{"formula": "the reaction CH3NH2* → CH2NH2* + H* on Si-terminated IrSi(011) (axes b < a < c)", "xc": "harmonic transition-state theory on rev-vdW-DF2", "remark": "this method missed its lab check on barriers", "log10 of the forward rate constant in s⁻¹ (200 °C)": -3.0, "log10 of the forward rate constant in s⁻¹ (300 °C)": -0.4, "log10 of the forward rate constant in s⁻¹ (400 °C)": 1.4, "log10 of the backward rate constant in s⁻¹ (300 °C, per site at unit coverages)": 3.1, "log10 of the reaction probability per collision from the gas (300 °C)": -4.1}
{"formula": "bare, unpassivated NiSi(010) (space group No. 62, Pnma setting, b shortest)", "case": "reacted AlHMe2 (split into CH4Al (on Ni and Si) and CH3 (on Si)), at a coverage of 0.89/nm²", "xc": "r2SCAN on r2SCAN+rVV10 geometries", "remark": "the thin slab distorts; the surface is metastable, as it has a lower form; other products may be lower", "work function with the adsorbate [eV]": 4.71}